Calculated properties

Zr2InB (P63/mmc), +1.5% shear strain between [11-20] and [1-100]
functional: DFT-r2SCAN
density of states within about 0.2 eV of the Fermi level: 0.572 states/eV per atom
energy relative to the unstrained cell: 0.948 meV/atom
shear stress: 1.023 GPa

rhombohedral Ti₃Hf₂C₂N₃ (R3m, #160)
functional: DFT-PBE
density of states within about 0.2 eV of the Fermi level: 0.277 states/eV per atom

MgGeSb2 (R3m)
functional: DFT-PBEsol
density of states within about 0.2 eV of the Fermi level: 0.368 states/eV per atom
mean Fermi velocity: 3.856 10⁵ m/s

hexagonal Zr₄CdAlC₂ (P6̄m2, #187)
functional: DFT-r2SCAN
density of states within about 0.2 eV of the Fermi level: 0.505 states/eV per atom